DFT results

Ta2NiSi2 (space group Immm) was studied in HSE06 hybrid DFT, where its density of states within about 0.2 eV of the Fermi level equals 0.161 states/eV per atom.
S₈TaV₂W (space group No. 25) (+2.4% biaxial strain in the (010) plane) was studied in r2SCAN+D3(BJ) (remark: without LO-TO splitting), where its top optical phonon equals 407 cm-1.